DFT results

clean Mo(110), reaction Mo(CO)6 → Mo(CO)6* (between the inhibitors) at a full inhibitor layer of trimethylamine (bound by NMe3 → C3H8N* + ½ H2; 3.3 per nm²), 1.54 nm² cell, gas at 10 Pa; transition-state theory on r2SCAN+rVV10 (remark: not checked against measurements; from a constrained structure, not a true saddle; the top may be a constrained point on the way into the layer; the top may be too high; with estimated vibrations); log10 of the net turnover frequency in s⁻¹ at 150 °C, neglecting competing reactions: 4.0; log10 of the net turnover frequency in s⁻¹ at 250 °C, neglecting competing reactions: 3.0; log10 of the net turnover frequency in s⁻¹ at 350 °C, neglecting competing reactions: 2.0